[r2SCAN on HSE06 geometries] rutile TiO2 (space group No. 136), W_Ti, charge +1, spin 1/2, about D2h symmetry, nucleus: Ti with 6 O at 1.94 to 2.00 Å, 3.6 Å from the atom with the most spin, mean of 4 alike (remark: hardly checked against measurements for such a metal; in a test radical the isotropic part was over 25% off the all-electron value): isotropic hyperfine parameter a for ⁴⁷Ti = -4.29 MHz, A_dip(⁴⁷Ti) (A∥ = A_iso + 2A_dip) = -0.58 MHz
[r2SCAN on HSE06 geometries] 4H-SiC, V_Si-Ti_Si associate, 4H polytype, charge -3, spin 1/2, on the hexagonal site of Si and the quasi-cubic site of Si, about C1 symmetry, nucleus: Ti with 4 C at 1.85 to 2.19 Å, part of the defect, 4.32 Å from the atom with the most spin (remark: transition-metal guests' couplings missed their lab check; in a test radical the isotropic part was over 25% off the all-electron value): isotropic hyperfine parameter a for ⁴⁷Ti = -0.12 MHz, A_dip(⁴⁷Ti) (A∥ = A_iso + 2A_dip) = -0.19 MHz
[DD-PBE0 on HSE06 geometries] monoclinic HfO2 (space group No. 14), V_O-Ti_Hf associate, charge 0, spin 1, on the O site with 3 Hf at a mean 2.08 Å, about C1 symmetry, nucleus: Ti with 6 O at 2.04 to 2.26 Å, part of the defect and with the most spin (remark: transition-metal guests' couplings missed their lab check; much of the isotropic part may be the PAW potential's error; the orbital term is left out, and may be large): isotropic hyperfine parameter a for ⁴⁷Ti = 11.1 MHz
[DD-PBE0 on HSE06 geometries] tetragonal SrTiO3, V_Ti-V_O associate, charge -1, spin 1/2, on the O site with 4 Sr and 2 Ti at a mean 2.49 Å, about C1 symmetry, nucleus: Ti with 6 O at 1.84 to 2.03 Å, 2.0 Å from the atom with the most spin (remark: this charge is never the stable one; some of the distortion may be the host's own): isotropic hyperfine parameter a for ⁴⁷Ti = 3.67 MHz, A_dip(⁴⁷Ti) (A∥ = A_iso + 2A_dip) = -0.46 MHz, nuclear quadrupole coupling constant CQ of ⁴⁷Ti = -18.1 MHz, N↑ − N↓ in the atom's Voronoi cell = -0.035 electrons